Computed values

HSE06 at r²SCAN's lattice gives a H–Si defect pair (H_i–Si_Hf) in monoclinic hafnium zirconate (HfZrO4) [Pc] (polar orthorhombic phase, Hf and Zr in alternate (001) planes, charge +1, C1 symmetry, local vibrational mode: the 2nd highest of 2, a bend or wag of H across its bond to O) (remark: the structure may be metastable in r2SCAN) a harmonic wavenumber of 1188 cm-1.
optB88-vdW//rev-vdW-DF2 predicts that the dissociation of adsorbed SiCl2OH into adsorbed SiCl2 and OH on the Si-terminated (112) surface of tetragonal WSi2 (remark: the same calculation in rev-vdW-DF2 missed its lab check; no saddle, as the path falls straight to the products; the top lies below the separated reactants or products) has an energy of the proposed path's top above the adsorbed reactant of -0.03 eV.
ωB97M-V//ωB97X-D3(BJ) gives SiF2(NCO) → SiF(NCO) + F (gas phase) (remark: not checked against measurements) a bond dissociation energy at 0 K of 4.46 eV.
rev-vdW-DF2 gives the reaction C2H2* → CHC* + H* on Si-terminated NbSi2(10-12) (remark: this method missed its lab check) an activation barrier from the adsorbed reactant of 0.88 eV and an energy of the transition state relative to the gas-phase reactant of -1.79 eV.